First-principles data

## Cu5Si (Cm, no. 8), point defect Zn_Si, 1 in 6
r²SCAN results
length of lattice vector a: 9.302 angstrom
cell length b: 2.614 angstrom
unit-cell parameter c: 5.967 angstrom
doped-site bond distance d_avg, averaged over the 12 nearest neighbours: 2.547 angstrom
atomic volume change ΔΩ/Ω0: 0.158 %

## Rb2TcCl6 (Fm-3m, no. 225), point defect S_Cl, 1 in 24
r²SCAN results
length of lattice vector a: 9.918 angstrom
average distance from the dopant atom to the nearest neighboring atom: 2.074 angstrom
atomic volume change ΔΩ/Ω0: 0.295 %

## alpha-NbPd3, point defect Li_Pd (site 1 of 2), 3.7% Li
r²SCAN results
length of lattice vector a: 3.909 angstrom
unit-cell parameter c: 7.970 angstrom
doped-site bond distance d_avg, averaged over the 12 nearest neighbours: 2.765 angstrom
atomic volume change ΔΩ/Ω0: -0.278 %

## Sc2GeTe (R3m)
r²SCAN results
length of lattice vector a: 4.004 angstrom
unit-cell parameter c: 20.43 angstrom

## Ga2SiSe (I-42d, no. 122)
HSE06 results
length of lattice vector a: 5.696 angstrom
unit-cell parameter c: 11.52 angstrom
mass density: 4.381 g cm⁻³
mean distance to the closest neighbouring atom: 2.436 angstrom
separation of the closest pair of atoms: 2.393 angstrom

## Hf3ZnO (Cmcm, no. 63), point defect In_Zn, 1 in 6
r²SCAN results
length of lattice vector a: 3.354 angstrom
cell length b: 11.12 angstrom
unit-cell parameter c: 8.804 angstrom
doped-site bond distance d_avg, averaged over the 8 nearest neighbours: 2.889 angstrom
atomic volume change ΔΩ/Ω0: 1.496 %

## SnGe2Si2 (P-1, no. 2)
r²SCAN results
length of lattice vector a: 4.066 angstrom
cell length b: 5.749 angstrom
unit-cell parameter c: 10.73 angstrom

## D019 Ti3In, point defect Zr_In, 16.7% Zr
r²SCAN results
length of lattice vector a: 5.924 angstrom
unit-cell parameter c: 4.781 angstrom
doped-site bond distance d_avg, averaged over the 12 nearest neighbours: 2.956 angstrom
atomic volume change ΔΩ/Ω0: 1.022 %

## CaZnSb2 (C2/m, no. 12), point defect Al_Zn, 1 in 8
r²SCAN results
length of lattice vector a: 6.142 angstrom
cell length b: 6.141 angstrom
unit-cell parameter c: 11.46 angstrom
doped-site bond distance d_avg, averaged over the 8 nearest neighbours: 2.931 angstrom
atomic volume change ΔΩ/Ω0: 0.630 %

## Ni4ZnO5 (Immm, no. 71)
r²SCAN results
remark: not the ground state
length of lattice vector a: 2.974 angstrom
cell length b: 4.197 angstrom
unit-cell parameter c: 14.86 angstrom
mass density: 6.806 g cm⁻³
mean distance to the closest neighbouring atom: 2.086 angstrom
separation of the closest pair of atoms: 2.081 angstrom

## Hg2ZnSTe2 (P3m1, no. 156)
PBEsol results
length of lattice vector a: 4.355 angstrom
unit-cell parameter c: 10.65 angstrom

## Ti2Si3C5 (Imm2)
r²SCAN results
length of lattice vector a: 3.151 angstrom
cell length b: 16.32 angstrom
unit-cell parameter c: 4.430 angstrom

## PbO2 (Pnma, no. 62), point defect Re_Pb, 1 in 8
r²SCAN results
length of lattice vector a: 8.312 angstrom
cell length b: 3.591 angstrom
unit-cell parameter c: 5.715 angstrom
doped-site bond distance d_avg, averaged over the 7 nearest neighbours: 2.084 angstrom
atomic volume change ΔΩ/Ω0: 6.016 %

## chalcopyrite CuGaSe2, point defect Hf_Ga, 12.5% Hf
r²SCAN results
length of lattice vector a: 5.618 angstrom
unit-cell parameter c: 11.26 angstrom
doped-site bond distance d_avg, averaged over the 4 nearest neighbours: 2.547 angstrom
atomic volume change ΔΩ/Ω0: 1.698 %

## Ni5Cu6 (C2/m)
r²SCAN results
length of lattice vector a: 12.71 angstrom
cell length b: 3.521 angstrom
unit-cell parameter c: 5.585 angstrom
mass density: 9.307 g cm⁻³
mean distance to the closest neighbouring atom: 2.466 angstrom
lattice parameter β (conventional cell): 105.5 °

## Hf5AlPb2, thin (101)-oriented layer, about 7 Å thick
PBEsol results
length of lattice vector a: 11.07 angstrom
cell length b: 12.36 angstrom
mean distance to the closest neighbouring atom: 2.861 angstrom
out-of-plane distance between the outermost atoms: 6.267 angstrom

## Sc6ZrSe8 (I4/mmm, no. 139), point defect Te_Se (6-fold site), 1 in 16
r²SCAN results
length of lattice vector a: 7.724 angstrom
unit-cell parameter c: 10.95 angstrom
doped-site bond distance d_avg, averaged over the 6 nearest neighbours: 2.866 angstrom
atomic volume change ΔΩ/Ω0: 2.064 %

## Sc4PSeS2 (Imma, no. 74)
r²SCAN results
length of lattice vector a: 7.495 angstrom
cell length b: 10.64 angstrom
unit-cell parameter c: 7.543 angstrom
mass density: 3.908 g cm⁻³
mean distance to the closest neighbouring atom: 2.620 angstrom
mean interatomic distance between selenium and its 6 nearest neighbouring atoms: 2.660 angstrom

## Hf2Se3 (P21/m)
r²SCAN results
length of lattice vector a: 6.724 angstrom
cell length b: 3.765 angstrom
unit-cell parameter c: 9.440 angstrom
mass density: 8.495 g cm⁻³
mean distance to the closest neighbouring atom: 2.666 angstrom
lattice parameter β (conventional cell): 103.7 °

## ZrNiAuAl (P-6m2, no. 187), point defect Li_Ni, 1 in 8
r²SCAN results
length of lattice vector a: 4.273 angstrom
unit-cell parameter c: 8.380 angstrom
doped-site bond distance d_avg, averaged over the 11 nearest neighbours: 2.787 angstrom
atomic volume change ΔΩ/Ω0: 0.797 %

## Mg5AuZn2 (Fmmm, no. 69)
r²SCAN results
length of lattice vector a: 9.883 angstrom
cell length b: 9.883 angstrom
unit-cell parameter c: 12.45 angstrom

## BeAg2GeSe4 (I-4, no. 82), point defect S_Se, 1 in 16
r²SCAN results
length of lattice vector a: 5.922 angstrom
unit-cell parameter c: 10.40 angstrom
doped-site bond distance d_avg, averaged over the 4 nearest neighbours: 2.372 angstrom
atomic volume change ΔΩ/Ω0: -0.919 %

## GaAl6N7 (Imm2, no. 44), point defect Si_Al (site 3 of 3), 16.7% Si
r²SCAN results
length of lattice vector a: 3.092 angstrom
cell length b: 21.55 angstrom
unit-cell parameter c: 4.368 angstrom
doped-site bond distance d_avg, averaged over the 4 nearest neighbours: 1.796 angstrom
atomic volume change ΔΩ/Ω0: -1.498 %

## Y8Ge3SbTe4 (R-3m, no. 166)
r²SCAN results
length of lattice vector a: 8.572 angstrom
unit-cell parameter c: 21.34 angstrom

## ZrTiVN3 (P3m1, no. 156), point defect C_N (next to 3 V and 3 Zr), 8.33% C
r²SCAN results
length of lattice vector a: 3.072 angstrom
unit-cell parameter c: 7.445 angstrom
doped-site bond distance d_avg, averaged over the 6 nearest neighbours: 2.121 angstrom
atomic volume change ΔΩ/Ω0: 0.631 %

## delta′-NbN (P63/mmc), H substituting for N, 1 in 18
r²SCAN results
length of lattice vector a: 2.980 angstrom
unit-cell parameter c: 5.539 angstrom
doped-site bond distance d_avg, averaged over the 6 nearest neighbours: 2.204 angstrom
atomic volume change ΔΩ/Ω0: -0.098 %

## Cd5HgSe6 (Cm), As substituting for Se (site 4 of 6), 1 in 18
r²SCAN results
length of lattice vector a: 16.09 angstrom
cell length b: 4.350 angstrom
unit-cell parameter c: 10.31 angstrom
doped-site bond distance d_avg, averaged over the 4 nearest neighbours: 2.595 angstrom
atomic volume change ΔΩ/Ω0: -0.193 %

## Cs3Na3As2 (R-3m, no. 166), point defect Pb_Na, 1 in 12
r²SCAN results
length of lattice vector a: 6.728 angstrom
unit-cell parameter c: 24.88 angstrom
atomic volume change ΔΩ/Ω0: -0.346 %

## YBiO2I2, point defect Te_I (next to 1 Bi, 4 I, 4 O and 4 Y) in a sheet, 1 in 8
r²SCAN results
length of lattice vector a: 3.950 angstrom
out-of-plane distance between the outermost atoms: 6.232 angstrom
doped-site bond distance d_avg, averaged over the 13 nearest neighbours: 3.739 angstrom
change in the in-plane area per atom: -1.023 %

## Ni7Ge (P-6m2, no. 187)
r²SCAN results
length of lattice vector a: 4.951 angstrom
unit-cell parameter c: 4.074 angstrom

## CaAu4Ag2 (I4/mmm, no. 139)
r²SCAN results
length of lattice vector a: 7.140 angstrom
unit-cell parameter c: 5.374 angstrom

## Pd2AgSn8 (C2/m, no. 12)
r²SCAN results
length of lattice vector a: 8.657 angstrom
cell length b: 11.08 angstrom
unit-cell parameter c: 5.762 angstrom
mass density: 7.854 g cm⁻³
mean distance to the closest neighbouring atom: 2.776 angstrom
lattice parameter β (conventional cell): 103.5 °